First-principles data

amorphous InGaZnO4 (cooled at 270 K/ps), Ga atom (bonded to 4 O; 3.66 Å from the defect) at interstitial H (charge -1; as H on metal; nearest metals Zn at 1.7 Å, In at 2.0 Å, Zn at 2.1 Å, Ga at 2.7 Å and Ga at 3.4 Å)
functional: r2SCAN
remark: not checked against measurements; a learned potential made the glass; usually not the lowest form at this charge; without the cell's charged background, about 0.2 eV higher per unit of positive charge; with the core hole its sign may differ
initial-state Ga 1s core-level binding energy shift relative to the Ga average in the defect-free film: 0.15 eV
Ga 1s binding energy shift without final-state effects, relative to the same atom in the absence of the defect: 0.00 eV